Calculated properties

L21 NbRu2Al, tungsten substituting for niobium (W_Nb), 1 in 8 by HSE06 hybrid DFT -> density of states within about 0.4 eV of the Fermi level 0.147 states/eV per atom